DFT results

At the LAK on r2SCAN geometries level, an In atom (neighbours O at 2.09, 2.11, 2.13, 2.18 and 2.23 Å; nearest metal Zn at 2.97 Å; 2.16 Å from the defect) at an O vacancy with one H 2.5 Å away (charge 0; as H on metal; the missing O was bonded to 3 In; the metals nearest to the vacant site are In at 2.1 Å, In at 2.1 Å, In at 2.2 Å, Zn at 2.9 Å and Ga at 3.5 Å) in a-InGaZnO₄ model prepared by cooling at 3 K/ps (remark: a learned potential made the glass; it may ionize in a larger cell; this form is never the stable one in HSE06) shows a s-channel spin population in the atom's projector augmented-wave sphere of 0.030 electrons, a p spin population ρ_p inside the atom's PAW sphere of 0.029 electrons and a n_d↑ − n_d↓ in the atom's PAW sphere of 0.008 electrons.
At the r2SCAN level, a Ga atom (neighbours O at 1.83, 1.85, 1.87 and 1.97 Å; nearest metal In at 3.00 Å; 5.9 Å from the defect) at an O vacancy holding one H (charge 0; as H on metal; the missing O was bonded to 4 Zn; nearest metals Zn at 1.8 Å, Zn at 2.2 Å, Zn at 2.8 Å, Zn at 2.9 Å and In at 3.4 Å) in a-InGaZnO (In:Ga:Zn = 1:3:6) (remark: a learned potential made the glass; it may ionize in a larger cell; this form is never the stable one in HSE06) shows a s-channel spin population in the atom's projector augmented-wave sphere of 0.004 electrons, a p spin population ρ_p inside the atom's PAW sphere of 0.003 electrons and a n_d↑ − n_d↓ in the atom's PAW sphere of 0.001 electrons.
At the HSE06 on r2SCAN geometries level, an O atom (neighbours Ga at 1.92 Å (which has 3 O), In at 2.13 Å (6 O); H at 0.982 Å; 0.98 Å from the defect) at an O vacancy with one H 3.1 Å away (charge 0; as a hydroxyl; the missing O was bonded to 1 In and 2 Ga; the metals nearest to the vacant site are Ga at 1.5 Å, Ga at 1.5 Å, Ga at 3.0 Å, In at 3.0 Å and In at 3.4 Å) in amorphous In-Ga-O with In:Ga = 1:5 (remark: a learned potential made the glass; this form is never the stable one in HSE06) shows a s-channel spin population in the atom's projector augmented-wave sphere of 0.006 electrons and a p spin population ρ_p inside the atom's PAW sphere of 0.060 electrons.
According to HSE06 on r2SCAN geometries, a Ga atom (neighbours O at 1.82 and 1.83 Å; H at 1.72 Å; nearest metal In at 3.02 Å; 1.72 Å from the defect) with the most spin in its sphere at an O vacancy holding one H (charge 0; as H on metal; the missing O was bonded to 3 In; nearest metals Ga at 2.0 Å, In at 2.3 Å, In at 2.3 Å, In at 2.6 Å and In at 3.7 Å) in a-InGaZnO (In:Ga:Zn = 4:1:1) (remark: a learned potential made the glass; the structure isn't a minimum in HSE06; it may ionize in a larger cell; this form is never the stable one in HSE06) has a s-channel spin population in the atom's projector augmented-wave sphere of 0.108 electrons, a p spin population ρ_p inside the atom's PAW sphere of 0.113 electrons and a n_d↑ − n_d↓ in the atom's PAW sphere of 0.007 electrons.
According to HSE06 on r2SCAN geometries, an In atom (neighbours O at 2.08, 2.11, 2.13, 2.25, 2.31 and 2.35 Å; nearest metal Ga at 3.00 Å; 6.2 Å from the defect) at an O vacancy holding one H (charge 0; as H on metal; the missing O was bonded to 1 In, 2 Ga and 1 Zn; nearest metals Ga at 1.8 Å, Ga at 2.2 Å, In at 2.4 Å, Zn at 2.9 Å and Ga at 3.6 Å) in a-InGaZnO (In:Ga:Zn = 2:3:1) (remark: a learned potential made the glass; it may ionize in a larger cell; this form is never the stable one in HSE06) has a s-channel spin population in the atom's projector augmented-wave sphere of 0.004 electrons, a p spin population ρ_p inside the atom's PAW sphere of 0.001 electrons and a n_d↑ − n_d↓ in the atom's PAW sphere of 0.000 electrons.
According to HSE06 on r2SCAN geometries, an H atom (neighbours Ga at 1.56 Å (which has 3 O), Ga at 2.17 Å (5 O); nearest O at 2.47 and 2.60 Å) at an O vacancy holding one H (charge 0; as H on metal; the missing O was bonded to 4 Ga; nearest metals Ga at 1.7 Å, Ga at 2.2 Å, Ga at 2.2 Å, Ga at 2.3 Å and Ga at 3.4 Å) in glassy Ga₂O₃ (remark: a learned potential made the glass; this form is never the stable one in HSE06) has a s-channel spin population in the atom's projector augmented-wave sphere of 0.009 electrons.
According to LAK on r2SCAN geometries, a Ga atom (neighbours O at 1.81, 1.85, 1.98 and 1.98 Å; nearest metal In at 2.90 Å; 4.48 Å from the defect) at an O vacancy holding one H (charge 0; as H on metal; the missing O was bonded to 1 In and 2 Ga; nearest metals Ga at 1.7 Å, Ga at 1.9 Å, Ga at 3.0 Å, Ga at 3.2 Å and In at 3.3 Å) in amorphous In-Ga-O with In:Ga = 1:2 (remark: a learned potential made the glass; it may ionize in a larger cell; this form is never the stable one in HSE06) has a s-channel spin population in the atom's projector augmented-wave sphere of 0.058 electrons, a p spin population ρ_p inside the atom's PAW sphere of 0.065 electrons and a n_d↑ − n_d↓ in the atom's PAW sphere of 0.013 electrons.
According to HSE06 on r2SCAN geometries, a Ga atom (neighbours O at 1.86, 1.87, 1.88 and 1.89 Å; nearest metal Ga at 2.98 Å; 3.97 Å from the defect) at an O vacancy with one H 3.0 Å away (charge 0; as H on metal; the missing O was bonded to 2 In, 1 Ga and 1 Zn; the metals nearest to the vacant site are In at 2.0 Å, In at 2.1 Å, In at 2.5 Å, Zn at 2.6 Å and Ga at 3.2 Å) in a-InGaZnO (In:Ga:Zn = 3:1:1) (remark: a learned potential made the glass; this form is never the stable one in HSE06) has a s-channel spin population in the atom's projector augmented-wave sphere of 0.003 electrons, a p spin population ρ_p inside the atom's PAW sphere of 0.004 electrons and a n_d↑ − n_d↓ in the atom's PAW sphere of 0.001 electrons.
At the HSE06 on r2SCAN geometries level, a Zn atom (neighbours O at 1.93, 1.98 and 2.02 Å; H at 1.69 Å; nearest metal Zn at 2.86 Å; 1.69 Å from the defect) at an O vacancy holding one H (charge 0; as H on metal; the missing O was bonded to 1 Ga and 2 Zn; nearest metals Zn at 1.2 Å, Ga at 1.7 Å, Zn at 2.5 Å, Zn at 3.3 Å and Ga at 3.4 Å) in amorphous Ga-Zn-O with Ga:Zn = 1:2 (remark: a learned potential made the glass; it may ionize in a larger cell; this form is never the stable one in HSE06) shows a s-channel spin population in the atom's projector augmented-wave sphere of 0.018 electrons, a p spin population ρ_p inside the atom's PAW sphere of 0.027 electrons and a n_d↑ − n_d↓ in the atom's PAW sphere of 0.012 electrons.